First-principles data

Q: What does r²SCAN+rVV10 give for the reaction O-H* + O-Zr(NMe2)3* → (O)2Zr(NMe2)2* + HNMe2 (later ligand exchange; following O-H* + Zr(NMe2)4 → O-Zr(NMe2)3* + HNMe2; the grafted Zr is bonded to one O and two OH of the surface) on hydroxylated α-Al2O3(0001), with 15.3 bridging OH per nm² (1.37 nm² cell) (remark: this method missed its lab check on barriers; the path ends above the lowest product, and the step's own rise may be far lower)?
A: The ΔE‡_overall, largest rise from any state to a subsequent one, desorption step included is 0.86 eV.

Task: estimate the r²SCAN+rVV10 on rescaled rev-vdW-DF2 geometries result for carbon in-diffusion at the stepped Rh(211) surface (from the most stable adsorbed state of C to its most stable absorbed state at depth ≤ 2.15 Å, at 1.4 atoms/nm²) (remark: the same calculation in rev-vdW-DF2 missed its lab check; the slab may have a lower magnetic state).
Answer: overall barrier height excluding zero-point energy 1.55 eV

Task: estimate the r²SCAN+rVV10 result for the ligand transfer F* + AlCl(CH3)2 → Cl* + AlF(CH3)2, which hands Cl to a top Al atom (originally bonded to 5 F) on α-AlF3(11-20) (1.39 nm² cell) (remark: this method missed its lab check on barriers; a higher saddle may lie on the way; a lower path may exist; a more strongly bound state lies off this path).
Answer: max_(i<j) (Ej − Ei) along the reaction path, including desorption 2.12 eV

Task: estimate the rev-vdW-DF2 result for out-diffusion of S at Si-terminated C49-TiSi2(021) (axes a < c < b, 1.2 S atoms/nm², from its most stable site 2.37 to 4.73 Å deep to that up to 2.37 Å deep) (remark: not checked against measurements; the real surface would probably be partly covered by its own adatoms; metastable, as a structure with a displaced host atom lies over 1 eV lower).
Answer: overall barrier height excluding zero-point energy 1.02 eV, barrier zero-point correction ΔZPE -0.02 eV and pre-exponential factor k0 of the rate coefficient at 300 °C 7.2e+12 s⁻¹

Q: What does HSE06-D3(BJ)//r²SCAN+rVV10 give for the reaction N-H* + MoO2Cl2 → N-MoO2Cl* + HCl (first ligand exchange) on aminated monoclinic HfO2(001), with 3.8 bridging NH2 and 3.8 bridging OH per nm² (1.06 nm² surface cell) (remark: r2SCAN+rVV10 missed its lab check on barriers; a higher saddle may lie on the way; a lower path may exist; the path ends above the lowest product, and the step's own rise may be far lower)?
A: The ΔE‡_overall, largest rise from any state to a subsequent one, desorption step included is 2.09 eV.

Q: What does RPBE on rescaled rev-vdW-DF2 geometries give for outward hopping of H at the Si termination of Mo3Si(110) (weakest-bound H_ads of 7 per cell (10.3 atoms nm⁻²), starting 2.15–4.3 Å below the surface and ending in the first 2.15 Å below it, both at minimum-energy sites, coadsorbates staying on the surface) (remark: not checked against measurements)?
A: The overall barrier height excluding zero-point energy is 0.34 eV.

Task: estimate the RPBE//r²SCAN+rVV10 result for the reaction O-Co(acac)2* + H2O → O-Co(OH)(acac)* + Hacac (co-reactant's ligand exchange; following O-H* + Co(acac)3 → O-Co(acac)2* + Hacac; the grafted Co is bonded to one O and one OH of the surface) on α-cristobalite SiO2(101) terminated by 4.9 non-geminal single silanol groups per nm² (1.63 nm² surface cell) (remark: r2SCAN+rVV10 missed its lab check on barriers; a lower path may exist; a spin crossing wasn't calculated; a structure isn't fully relaxed; its electronic state is in doubt).
Answer: ΔE‡_overall, largest rise from any state to a subsequent one, desorption step included 1.47 eV

Task: estimate the RPBE on rescaled rev-vdW-DF2 geometries result for outward migration of N at the Si-terminated (011) surface of MnP-type RhSi (in the b < a < c setting, the most weakly bound of 4 N adatoms per cell (5.1 nm⁻²), from its most stable site up to 2.15 Å beneath the surface to its most stable site on the surface, the others remaining adsorbed) (remark: not checked against measurements; the saddle leads to a state with another adatom moved).
Answer: overall barrier height excluding zero-point energy 0.98 eV

Task: estimate the ωB97M-V//r²SCAN+rVV10 result for the reaction O-Ta(NMe2)4* + H2O → O-Ta(NMe2)3(OH)* + HNMe2 (co-reactant's ligand exchange; following O-H* + Ta(NMe2)5 → O-Ta(NMe2)4* + HNMe2; the grafted Ta is bonded to one O and one OH of the surface) on amorphous Ta2O5 with 4.7 OH per nm² (1.27 nm² cell) (remark: r2SCAN+rVV10 missed its lab check on barriers; a barrierless path may exist; one patch of a glass that a learned potential made; the path ends above the lowest product, and the step's own rise may be far lower).
Answer: ΔE‡_overall, largest rise from any state to a subsequent one, desorption step included 1.03 eV

Q: What does RPBE//r²SCAN+rVV10 give for the etch step (*Ge)2(*SiH)Ge• + ClF3(g) → (*Ge)2(*SiH)GeF + ClF2(g) (the dangling bond taking F from ClF3) on H-covered Si0.5Ge0.5(100) surface (2×1, 1 H on each dimer atom) (1.22 nm² surface cell) (remark: r2SCAN+rVV10 missed its lab check on barriers; a structure isn't fully relaxed; no saddle was found; one random arrangement of the alloy; other bonds change too; semilocal DFT tends to lower or remove radicals' barriers)?
A: The ΔE_overall (maximum of later-state minus earlier-state energy, incl. desorption) is 1.80 eV.

Q: What does rev-vdW-DF2 give for inward hopping of B at the Ru (10-11) facet (from the most stable adsorbed state of B to its most stable absorbed state at depth ≤ 2.15 Å, at 1.5 atoms/nm²) (remark: not checked against measurements)?
A: The overall barrier height excluding zero-point energy is 1.86 eV, the barrier zero-point correction ΔZPE is -0.03 eV and the pre-exponential factor k0 of the rate coefficient at 300 °C is 1e+13 s⁻¹.

Q: What does RPBE on rescaled rev-vdW-DF2 geometries give for inward hopping of C at the Mo (111) facet (C areal density 1.9 nm⁻², from the energetically preferred site in the top 2.15 Å to that 2.15–4.3 Å below the surface) (remark: the same calculation in rev-vdW-DF2 missed its lab check)?
A: The overall barrier height excluding zero-point energy is 1.66 eV.

Q: What does r²SCAN+rVV10 give for the reaction O-H* + Zn(acac)2 → O-Zn(acac)* + Hacac (first ligand exchange) on hydroxylated wurtzite ZnO(0001) with 5.6 bridging OH/nm² (1.08 nm² surface cell) (remark: this method missed its lab check on barriers; the polar slab has an unscreened field)?
A: The ΔE‡_overall, largest rise from any state to a subsequent one, desorption step included is 2.09 eV.

Q: What does rev-vdW-DF2//r²SCAN+rVV10 give for the ligand transfer F* + TiCl4 → Cl* + TiFCl3, which hands Cl to a top Sn atom (originally bonded to 5 O and 1 F) on fluorinated rutile SnO2(110), with 9.3 F per nm² (1.29 nm² cell) (remark: r2SCAN+rVV10 missed its lab check on barriers; a higher saddle may lie on the way; a more strongly bound state lies off this path; sensitive to the slab's thickness)?
A: The max_(i<j) (Ej − Ei) along the reaction path, including desorption is 0.37 eV.

Task: estimate the rev-vdW-DF2//r²SCAN+rVV10 result for the ligand transfer F* + Al(C2H5)3 → C2H5* + AlF(C2H5)2, which hands C2H5 to a top Ga atom (originally bonded to 3 F and 2 O) on surface-fluorinated β-Ga2O3(010), 11.6 F nm⁻² (1.37 nm² surface cell) (remark: r2SCAN+rVV10 missed its lab check on barriers; a more strongly bound state lies off this path; the saddle may be that of another motion; the surface is metastable, as it has a lower form).
Answer: max_(i<j) (Ej − Ei) along the reaction path, including desorption 1.40 eV

Task: estimate the rev-vdW-DF2//r²SCAN+rVV10 result for the ligand transfer F* + Al(CH3)3 → CH3* + AlF(CH3)2, which hands CH3 to a top Hf atom (originally bonded to 6 F) on amorphous HfOF2 (1.39 nm² surface cell) (remark: r2SCAN+rVV10 missed its lab check on barriers; a higher saddle may lie on the way; a more strongly bound state lies off this path; one site of one small amorphous model; the barrier may be largely the molecule's release from another site).
Answer: max_(i<j) (Ej − Ei) along the reaction path, including desorption 1.73 eV